Calculated properties

crystal	space group	case	method	remark	result
Cd$_{2}$Hg$_{2}$Se$_{5}$Zn	Cm	+1.5% (001) biaxial strain, out-of-plane dimension fixed	LC-ωPBE	-	computed energy band gap 5.28 eV
MoS$_{8}$TiW$_{2}$	P3m1	-	rVV10	-	lowest optical phonon frequency at Γ (imaginary shown as negative) 16.80 1/cm
cubic perovskite CsHgF3	Pm-3m	-3.6% biaxial strain in the (111) plane	PBEsol+D3(BJ)	-	conduction-band effective mass 0.33 mₑ
Ba2LaTaO6	P21/c	-	optB86b-vdW	doubtful: it includes the strain energy of another functional's geometry	formation energy -3.37 eV atom⁻¹
Ti4GaAlN2	P-6m2	-	PBEsol+DMFT	-	max. long-lived d moment (PM state) 0.092 μ_B; maximum instantaneous local moment of a d shell 1.554 μ_B; quasi-particle mass in units of the bare band mass 1.169
CdO$_{3}$Sr$_{2}$	I4/mmm	under 8 GPa	EV93	-	ε$_{∞}$ (isotropic average) 4.336; isotropically averaged refractive index n(λ → ∞) 2.082; optical birefringence (extraordinary minus ordinary) 0.007
Be$_{2}$Cd$_{3}$Se$_{2}$Te$_{3}$	Imm2	under 2 GPa	r2SCAN meta-GGA	-	lattice parameter a 4.131 angstrom; unit cell dimension b 4.164 angstrom; c-axis lattice parameter 30.68 angstrom; crystal density 5.638 g/cm^3; avg. NN distance r$_{NN}$ 2.528 angstrom; average nearest-neighbor distance at the 4-coordinate Be site 2.433 angstrom
Au$_{3}$KNa$_{2}$Sb$_{2}$	R-3m	-	r2SCAN meta-GGA	doubtful: the gap is so narrow that the bands may be inverted	conduction-band effective mass 0.16 mₑ
Ga5N4Sb	R3m	-	rMS-RPBEl	-	computed energy band gap 0.00 eV
In5PAsSb3	Imm2	-	PET-OMAD-S (machine-learned potential)	without LO-TO splitting	highest optical phonon frequency at Γ 280 1/cm
Cs$_{2}$Li$_{2}$Te$_{4}$Ti	C222	-	DFT-LDA	doubtful	conduction-band effective mass 1.68 mₑ
Na2SiSeO6	R3	+2.25% biaxial strain in the (11-20) plane, other dimensions held	DFT (PBEsol)	-	lowest optical phonon frequency at Γ (imaginary shown as negative) 177.6 1/cm; ε$_{∞}$ (isotropic average) 3.334; isotropically averaged refractive index n(λ → ∞) 1.826